Simulation summary

According to LDA, C-doped Pca2₁ HfO$_{2}$ with C substituting on 1.56% of the anion sublattice and compensating O vacancies on 1.56% of O sites (stress-free, Hf32CO62 cell, single domain, axis 1 the long one and 3 along the polarization as counted from fluorite) (remark: not checked against measurements) has a piezoelectric modulus e$_{33}$ of -1.15 C/m2, a piezoelectric modulus e$_{31}$ of -1.07 C/m2, a piezoelectric modulus e$_{32}$ of -1.15 C/m2, a piezoelectric modulus e$_{15}$ of -0.09 C/m2 and a piezoelectric modulus e$_{24}$ of 0.82 C/m2. At the LDA level, Al-doped ferroelectric ZrO$_{2}$ (Pca21, 12.5% cation substitution, 3.12% of O sites vacant for charge compensation) with dopants filling adjacent (001) cation planes one after another (stress-free, Zr28Al4O62 cell, single domain, axis 1 the long one and 3 along the polarization as counted from fluorite) (remark: not checked against measurements) shows a piezoelectric modulus e$_{33}$ of -1.23 C/m2, a piezoelectric modulus e$_{31}$ of -0.83 C/m2, a piezoelectric modulus e$_{32}$ of -1.51 C/m2, a piezoelectric modulus e$_{15}$ of -0.06 C/m2 and a piezoelectric modulus e$_{24}$ of 1.07 C/m2. At the r2SCAN+rVV10 level, polar orthorhombic (Pca21) Hf0.5Zr0.5O2 with N on 3.12% of the anion sites and F on 3.12% of the anion sites (stress-free, one quasi-random Hf16Zr16O60N2F2 cell, single domain, axis 1 the long one and 3 along the polarization as counted from fluorite) (remark: not checked against measurements) shows a piezoelectric modulus e$_{33}$ of -1.21 C/m2, a piezoelectric modulus e$_{31}$ of -1.50 C/m2, a piezoelectric modulus e$_{32}$ of -1.51 C/m2, a piezoelectric modulus e$_{15}$ of -0.24 C/m2 and a piezoelectric modulus e$_{24}$ of 0.62 C/m2. According to r2SCAN+rVV10, polar orthorhombic (Pca21) ZrO2 with Ga on 3.12% of the cation sites and V on 3.12% of the cation sites (stress-free, one quasi-random Zr30GaVO64 cell, single domain, axis 1 the long one and 3 along the polarization as counted from fluorite) (remark: not checked against measurements) has a piezoelectric modulus e$_{33}$ of -1.88 C/m2, a piezoelectric modulus e$_{31}$ of -2.43 C/m2, a piezoelectric modulus e$_{32}$ of -2.20 C/m2, a piezoelectric modulus e$_{15}$ of -0.43 C/m2 and a piezoelectric modulus e$_{24}$ of 0.83 C/m2.